DFT results

[mBEEF] Sc2S [P6_3/mmc]: calculated electronic band gap = 0.00 eV
[HSE06] Nb2Cu(1 0 0) surface [I4/mcm], 12.5 Å film: calculated electronic band gap = 0.00 eV
[PBEsol] Ir2O2F3(0 0 1) surface [C2/c], 8.1 Å film: calculated electronic band gap = 0.00 eV
[vdW-DF-cx+SOC] UFe2Si2 [I4/mmm], (100) surface, 7.8 Å film (remark: doubtful): calculated electronic band gap = 0.00 eV; vs expt.: bulk UFe2Si2 (ThCr2Si2 type, I4/mmm): band gap 0 eV (a metal, no gap)
[r²SCAN] TiO2 [Pnma], (001) surface, 9.0 Å film: calculated electronic band gap = 3.01 eV; vs expt.: bulk TiO2 (phase not stated): band gap 3.0 eV (bulk)
[HSE06] lakargiite (CaZrO3), (0 0 1)-oriented surface, 8.3 Å film: calculated electronic band gap = 5.28 eV
[r2SCAN+SOC] Ga2AsSb(1 0 0) surface [P2_1], 11.4 Å film: calculated electronic band gap = 0.00 eV; vs expt.: bulk GaAs0.5Sb0.5 (alloy, F-43m): band gap 0.81 eV
[GW (G0W0 from r2SCAN)] Zn2SnO4 [Cmmm], (110) surface, 9.6 Å film: calculated electronic band gap = 3.75 eV